Calculated properties

- amorphous HfO$_2$ surface with OH at an areal density of 6.7 nm⁻², O atom (in C5HF6O2; bonded to C, and to Hf of the surface) of reacted hexafluoroacetylacetone (enol) (split into C5HF6O2 (on Hf) and H (on O)), coverage 0.84 per nm²: r²SCAN ΔSCF on r²SCAN+rVV10 geometries (remark: not checked against measurements; one small patch, and a learned potential made the glass; other products may be lower) core-level O 1s binding-energy shift (relative to O bonded to C in gaseous Hhfac) -2.49 eV, initial-state part of the O 1s shift (relative to O bonded to C in gaseous Hhfac) -1.20 eV, final-state (screening) part of the O 1s shift (relative to O bonded to C in gaseous Hhfac) -1.29 eV
- abstraction reaction TiCl$_4$ + H → TiCl$_3$ + HCl in the gas phase: ωB97M-V//ωB97X-D3(BJ) Eckart tunneling coefficient of the highest-lying transition state at 100 °C 6.1, Eckart tunneling coefficient of the highest-lying transition state at 200 °C 2.9, Eckart tunneling coefficient of the highest-lying transition state at 300 °C 2, Eckart tunneling coefficient of the highest-lying transition state at 400 °C 1.7
- gaseous WMe, name: methyltungsten: binary-encounter-Bethe (BEB) theory on Hartree-Fock orbitals with an ωB97M-V threshold (remark: not checked against measurements; Hartree-Fock's electronic state may differ from DFT's) maximum total electron ionization cross section σ$_{max}$ 9.93 Å², E(σ$_{max}$) for electron-impact ionization 61 eV
- F dopant at the O site of amorphous In-Ga-O with cation ratio In:Ga = 3:1, at an O site originally bonded to Ga at 2.01 Å, In at 2.07 Å, In at 2.08 Å, In at 2.28 Å, Fermi level at the conduction band minimum, against ½F2 and ½O2: HISS (remark: a learned potential made the glass; not checked against measurements; one site in one model) formation energy in charge state +1 -0.59 eV
- reaction Mo((CH3)3CN)2(N(CH3)2)2* → Mo(CH3C(CH2)(CH3)N)((CH3)3CN)(N(CH3)2)2* + H* on Mo(110) precovered with 2.3 (CH3)3CN per nm², 1.75 nm² cell: RPBE//rev-vdW-DF2 transition-state energy relative to the gas-phase reactant 4.75 eV, difference in gas-referenced transition-state energy between the covered and clean surfaces (covered − clean) 4.24 eV
- Ge-O bond cleavage in Ge(OH)$_3$-OH by HF in aqueous solution, 3 further explicit waters, etchant at 1 mol/L, associative path: PBE0-D3(BJ)/SMD//B3LYP-D4 (remark: this method missed its lab check) Gibbs free energy of activation ΔG‡ at 25 °C for the greatest climb from the reactants or any previously reached minimum 39.1 kJ/mol, log10 of the Eyring rate constant per bond (s⁻¹) at 25 °C and 1 M etchant 5.9
- gas-phase reaction Mo(CH2CHCH2)Cp(CO)2 → Mo(CH2CHCH2)Cp(CO) + CO: ωB97M(2)//PBE0-D3(BJ) (remark: the same calculation in ωB97M-V missed its lab check; a ground state's spin is unsure) molar reaction enthalpy at 298 K 204.3 kJ/mol
- gas-phase negative ion formation via e⁻ + SiH$_3$(NH$_2$) → SiH$_2$(NH$_2$)⁻ + H: ωB97M-V//ωB97X-D3(BJ) (remark: not checked against measurements) thermochemical threshold E$_{th}$(0 K) 2.83 eV
- zinc-blende GaP, Sb at the P position: DD-RSH-CAM (remark: a further charge may be stable) single stable charge state of the dopant 0.00 e
- reaction TiCp(NH)* → Ti(Cp)* + NH* on N/Ti-terminated TiN(100): rev-vdW-DF2 (remark: this method puts whole depositions too far uphill) surface reaction energy ΔE, each adsorbate in its own cell 2.29 eV
- gas-phase reaction InHF⁻ → InF + H⁻: ωB97M-V//ωB97X-D3(BJ) (remark: not checked against measurements) energy of dissociation at 0 K 1.95 eV
- SiO$_2$ (amorphous, Si-CH$_3$ coverage 4.1 nm⁻²), Zr atom (in Cl3Zr; bonded to 3 Cl, and to O of the surface) of reacted ZrCl4 (split into Cl3Zr (on O) and Cl (on Si)), coverage 0.69 per nm²: r²SCAN ΔSCF on r²SCAN+rVV10 geometries (remark: its lab check passed, but had no case like this; one small patch, and a learned potential made the glass; its calibration, in a metal, may not carry over; other products may be lower; less sure for a transition metal in a compound) Zr 3d5/2 core-level binding energy (CLBE, from the surface's pre-adsorption vacuum level, aligned to one measured peak) 187.87 eV
- perovskite SrTiO3 with 1 Ba for Sr in 4 formula units, (110) film clamped to the lattice of SrRuO3, space group Pm: r²SCAN+rVV10 (remark: not checked against measurements; functionals give different space groups; for one orientation of the dopants) strain energy relative to the unstrained cell 1.2 meV per formula unit, average in-plane stress (tensile positive) -1.1 GPa, externally imposed biaxial lattice strain (tension taken as positive) -0.37 %
- a-InGaZnO (In:Ga:Zn = 10:1:1) with one O atom replaced by N, mean over sites: r²SCAN (remark: a learned potential made the glass; not checked against measurements, and a related check on crystals missed) E(−1/+1) - E$_{VBM}$ 0.77 eV
- gas-phase dissociation Ir(MeCp)(CO)⁺ → Ir(MeCp) + CO⁺: ωB97M-V//ωB97X-D3(BJ) (remark: not checked against measurements) energy of dissociation at 0 K 10.34 eV
- (112)[1$\bar{1}$0] symmetric tilt grain boundary in θ-CuAl$_2$ doped with interstitial hydrogen, 1.21 solute atoms per nm²: r²SCAN + Landauer transport (remark: this method missed its lab check on pure metals' clean boundaries; may include another fault beside the boundary; a lower structure may exist; may not be converged) excess specific resistance relative to the clean boundary 0.056 fΩ m², RA 0.644 fΩ m², mean probability of electron backscattering at the interface 39.0 %, area-normalised Landauer conductance, G/A 0.6062 ×10¹⁵ S/m²
- gaseous (tert-butylimido)tris(diethylamido)tantalum (Ta(NtBu)(NEt2)3), C atom (bonded to 3 H and C; C-C 1.53 Å; one of 3 alike), isolated molecule: r²SCAN on r²SCAN+rVV10 geometries net Bader charge of the carbon atom in the ground state -0.02 e, final-state Bader charge of C, including the core-hole charge -1.09 e
- AlP [F-43m], P vacancy at the intrinsic stacking fault on (111), charge +1, relative to its site in the bulk on the polar fault's lower-energy side: PBEsol on rescaled r²SCAN geometries (VASP) (remark: not checked against measurements; uncertain by about 0.005 eV from the potential step across the fault) segregation energy E$_{seg}$ (negative if favourable) in locally hexagonal stacking, 0.4 Å from the fault centre on the anion-face side 0.026 eV, E$_{seg}$ (hexagonal stacking, 2.8 Å from the fault midplane toward the cation face) 0.024 eV, segregation energy in a cubic-stacked layer 5.9 Å from the fault centre towards the cation face 0.018 eV
- w-AlN:Sc with Sc at 25% of cation sites, filling adjacent (0001) cation layers successively, stress-free, Al36Sc12N48 cell, lowest unconstrained path found for polarization reversal in 48 formula units: PBEsol (remark: not checked against measurements) energy barrier for polarization reversal 66.3 meV per formula unit
- aqueous GaF$_2$(H$_2$O)-OGa(OH)$_2$(H$_2$O) + H$_2$O$_2$ reaction (Ga–O cleaved, etchant O–O bond preserved, Ga$_2$O$_3$ cluster model), 3 further explicit waters, etchant at 1 mol/L, a path on which the metal first binds the new group: ωB97M-V/C-PCM//B3LYP-D4 (remark: this method missed its lab check; includes the metal's uptake of water; the metal may hold too few waters; forms with a further bridge, which can be much lower, were left out) relative Gibbs energy of the pre-reactive complex (25 °C, separated reactants as zero) -24.2 kJ/mol, ΔG‡(TS1) vs. separated reactants (Ga–O formation, 25 °C) -11.9 kJ/mol, intermediate free energy referenced to the free reactants (bond not yet broken, entering group other than water bonded to the metal, 25 °C) -22.0 kJ/mol, ΔG(isolated reactants → transition state 2) for cleavage of the Ga–O bond at 25 °C 30.2 kJ/mol, Gibbs free energy of the product complex relative to the separated reactants at 25 °C 20.4 kJ/mol
- Al,Nb:Hf$_{0.5}$Zr$_{0.5}$O$_2$, orthorhombic Pbcn, 12.5% Al + 12.5% Nb on cation sites, stress-free, one quasi-random Hf12Zr12Al4Nb4O64 cell: r²SCAN+rVV10 (remark: not checked against measurements) E − E_Pca2_1 13.5 meV per formula unit
- the reaction Al(Me-amd)(CH3)2* → Al(Me-amd)(CH3)* + CH3* on Al/Ir-terminated IrAl(110), Me-amd: N,N'-dimethylacetamidinate: rev-vdW-DF2 (remark: the barrier may be too low, as DFT didn't follow the whole path) Al-C separation at the saddle point for the dissociating bond 2.96 Å, magnitude of the imaginary frequency at the transition state in the rigid-slab approximation 19 1/cm, transition-state net Bader charge of the adsorbate 0.00 e, ZPE difference between transition state and initial state -0.05 eV
- Al(N(CH$_3$)$_2$)2Cl(ads) on aluminum/cobalt-terminated CoAl(110): detailed balance with unit sticking on r²SCAN+rVV10//rev-vdW-DF2 (remark: the same calculation in rev-vdW-DF2 missed its lab check on binding energies; the slab's lower magnetic state isn't used) log₁₀ of the desorption rate coefficient in s⁻¹ at 200 °C -8.3, log₁₀ of the desorption rate coefficient in s⁻¹ at 300 °C -3.4, log₁₀ of the desorption rate coefficient in s⁻¹ at 400 °C -0.1
- isolated neutral Kr–Hf atom pair, lowest electronic state found, spin-unrestricted: scalar-relativistic r²SCAN (remark: spin-contaminated, so the true ground state's may differ) net number of unpaired electrons at 1.2 Å 0.00, net number of unpaired electrons at 1.3 Å 0.00, net number of unpaired electrons at 1.4 Å 0.00, net number of unpaired electrons at 1.5 Å 0.00, net number of unpaired electrons at 1.6 Å 0.00, net number of unpaired electrons at 1.8 Å 2